With r²SCAN+rVV10, we obtain for Cs3O(PF6) (P4/mbm) a net moment of 0.00 μB per atom.
Calculations on ZrCdO$_{3}$ (R-3, no. 148) with r2SCAN meta-GGA yield a density of 6.29 g/cm³, an energy above competing phases of 35 meV/atom and a cohesive energy of 5.77 eV/atom.
Calculations on SnPdSc (F-43m, no. 216) with r2SCAN meta-GGA yield an energy of formation of -0.87 eV per atom.
Calculations on the (11-1) surface of B$_{3}$AsP$_{2}$ (Cc, no. 9) with r2SCAN meta-GGA (remark: may be polar) yield a surface energy of 1.89 J/m².
With r2SCAN meta-GGA, we obtain for Zr$_{4}$RbN$_{5}$ (R-3m, no. 166) a bulk modulus of 170 GPa.
Calculations on Al$_{2}$ZnMgGeTe$_{3}$ (Pmc2$_{1}$, no. 26) with HSE06 hybrid DFT yield a computed least direct gap of 1.97 eV, a density of 4.30 g/cm³ and an energy above competing phases of 20 meV/atom.
With G0W0 with spin-orbit coupling, we obtain for TaSb3O8 (Pc) a computed band gap of 4.07 eV.
With r2SCAN meta-GGA, we obtain for CdAs$_{4}$ (P2$_{1}$/c, no. 14) a net moment of 0.00 μB per atom.